| Crystal | Space group | Case | Method | Mean electron effective mass [electron masses] |
|---|---|---|---|---|
| InGa7Se8 | P3m1 | +2.4% shear strain between [1-100] and [0001] | r²SCAN+rVV10 | 0.14 |
| hexagonal Ge3Si3N8 | P-6, No. 174 | +3% (0001) biaxial strain | PBE+D3 | 0.37 |
| cubic Ba2ZrTiO6 | Fm-3m, No. 225 | [110] axis strained uniaxially by -1.5% | WC | 0.56 |
| orthorhombic BaSrTi2O6 | Pmm2, No. 25 | [001] axis strained uniaxially by +0.8% | DFT-PBEsol | 0.65 |